{"compound": "W14TaMo", "space_group": "I-42m", "method": "PET-OMat-S (machine-learned potential)", "average volume per atom [Å³ per atom]": 16.5}
{"compound": "Cs2SnBrCl2I3", "space_group": "Cm", "method": "DFT-LDA", "remark": "doubtful: it includes the strain energy of another functional's geometry", "formation energy referenced to the Fmm2 phases of Cs2SnCl3I3 and Cs2SnBr3I3 [meV/atom]": 0.046}
{"compound": "Sc2CS", "space_group": "P3m1", "system": "(11-20) surface, 5.7 Å film", "method": "GGA-PBE", "computed energy gap [eV]": 1.01}
{"compound": "La8O4Se3S5", "space_group": "P1", "method": "PBEsol+D3(BJ)", "remark": "doubtful: it includes the strain energy of another functional's geometry", "ΔH_f [eV per atom]": -2.74}
{"compound": "MgAl2S2Se2", "space_group": "I41md", "system": "neutral native magnesium interstitial (Mg_i), 28-atom cell, from the pure elements", "method": "RPBE", "remark": "doubtful: it includes the strain energy of another functional's geometry", "defect formation energy [eV]": 2.11}
{"compound": "rhombohedral SbI3", "space_group": "R-3", "system": "As substituting for Sb, 1 in 8", "method": "HSE06 hybrid DFT", "computed widest gap in the density of states around E_F [eV]": 2.675, "computed ε(lowest unoccupied) − ε(highest occupied) [eV]": 2.675, "measured": "undoped SbI3 (R-3): band gap = 2.3 eV"}
{"compound": "LuNbS6", "space_group": "Pm", "method": "SevenNet-l3i5+D3(BJ) (machine-learned potential)", "average volume per atom [Å³ per atom]": 19.7}
{"compound": "GeSiO4", "space_group": "C2221", "system": "nitrogen replacing oxygen (N_O) (site 2 of 2), 6.25% N", "method": "GGA-PBE", "remark": "doubtful", "maximum atom-resolved spin moment [μ_B]": 0.560}
{"compound": "(001) beta-TaNO surface", "system": "5.1 Å film", "method": "SevenNet-l3i5 (machine-learned potential)", "surface energy σ [J m⁻²]": 1.18}
{"compound": "sodium lanthanum oxide (NaLaO2)", "space_group": "I41/amd", "system": "(110) surface plane, 5.1 Å film", "method": "CHGNet 0.3.0 (machine-learned potential)", "surface energy σ [J m⁻²]": 0.97}
{"compound": "β-Ga2O3", "space_group": "C2/m", "system": "(100) surface, 11.9 Å film", "method": "HSE06@PBE", "computed minimum direct energy gap [eV]": 3.951, "measured": "bulk Ga2O3 (β, C2/m): smallest direct gap = 4.9 eV (ARPES)"}
{"compound": "TiCrC2", "space_group": "R-3m", "system": "(11-20) surface, 5.9 Å film", "method": "DFT-LDA", "remark": "doubtful: it includes the strain energy of another functional's geometry", "surface energy σ [J m⁻²]": 3.42}